Computed values

Compound & Symmetry & Case & Method & Mean outward relaxation of the nearest neighbours around the defect [Å] & Largest displacement of a host atom [Å] \\
\hline
monoclinic ordered In$_{0.5}$Ga$_{1.5}$O$_{3}$ & Cm & neutral $\mathrm{V_{O}}$ (site 6 of 6), 30-atom supercell & DFT-PBEsol & -0.105 & 0.346 \\
MoN & P63/mmc & neutral Mo vacancy (site 2 of 2), 32-atom cell & DFT (LDA) & 0.008 & 0.091 \\